Co1 Cu4 Ru3 (Amm2), at the lattice parameters of Ru₃Rh₄Co by DFT-r2SCAN => density of states N(E) averaged over approximately E_F ± 0.2 eV 0.700 states/eV per atom, degree of spin polarisation around E_F -15.94 %, maximum local spin moment 2.145 μ_B
Al5 Ir3 Rh1 (Imm2), at the lattice parameters of RhCo₅Ir₃ by DFT-PBEsol => density of states N(E) averaged over approximately E_F ± 0.2 eV 0.370 states/eV per atom
Co4 Mn1 Pd1 (P2/m) by vdW-DF-cx => density of states N(E) averaged over approximately E_F ± 0.2 eV 0.874 states/eV per atom, degree of spin polarisation around E_F -54.92 %, maximum local spin moment 3.270 μ_B
Ga4 Se1 Te5 (Imm2), at the lattice parameters of Sb₄SeTe₅ by DFT-PBEsol => density of states N(E) averaged over approximately E_F ± 0.2 eV 0.491 states/eV per atom
F4 Tl2 V1 (I4/mmm) by DFT-PBEsol => density of states N(E) averaged over approximately E_F ± 0.2 eV 0.495 states/eV per atom, degree of spin polarisation around E_F 73.81 %, maximum local spin moment 1.933 μ_B
Ga4AlN2As3 (R3m), +2% biaxial strain in the (0001) plane, other dimensions held by DFT (LDA) => density of states N(E) averaged over approximately E_F ± 0.2 eV 0.072 states/eV per atom
Cd1 H6 Mg2 (Fm3̄m) by DFT-r2SCAN => density of states N(E) averaged over approximately E_F ± 0.2 eV 0.090 states/eV per atom
B2 Co3 Y1 (P6/mmm) by r²SCAN+rVV10 => density of states N(E) averaged over approximately E_F ± 0.2 eV 0.511 states/eV per atom
Mo3 Nb3 W2 (Immm), +2% (001) biaxial strain by DFT-HSE06 => density of states N(E) averaged over approximately E_F ± 0.2 eV 0.398 states/eV per atom, strain energy 15.62 meV/atom, half-trace of the in-plane stress tensor (compression negative) 7.512 GPa
W4Ru3Ir (Fmm2) by SG4 => density of states N(E) averaged over approximately E_F ± 0.2 eV 0.974 states/eV per atom
Al5As2Sb3 (R-3m), +2% uniaxial strain along [0001] by DFT (LDA) => density of states N(E) averaged over approximately E_F ± 0.2 eV 0.383 states/eV per atom
As2 Sc3 Se1 (P3̄m1) by SCAN => density of states N(E) averaged over approximately E_F ± 0.2 eV 0.275 states/eV per atom
Fe1 Ir8 (I4/mmm), +2% (001) biaxial strain by DFT-HSE06 => density of states N(E) averaged over approximately E_F ± 0.2 eV 0.706 states/eV per atom, degree of spin polarisation around E_F 17.19 %, maximum local spin moment 3.627 μ_B
Pd3 Se2 (R32) by DFT-PBEsol => density of states N(E) averaged over approximately E_F ± 0.2 eV 0.358 states/eV per atom, Hill shear modulus 34.72 GPa, VRH-averaged elastic modulus E 94.11 GPa, elastic stiffness constant C11 166.2 GPa, elastic stiffness constant C12 109.1 GPa, elastic stiffness constant C13 66.92 GPa
Al2 Rh1 (I4/mmm) by r²SCAN+SOC => density of states N(E) averaged over approximately E_F ± 0.2 eV 0.274 states/eV per atom
C1 Ga2 Mn2 Sc2 (C2/m) by vdW-DF3-opt2 => density of states N(E) averaged over approximately E_F ± 0.2 eV 0.588 states/eV per atom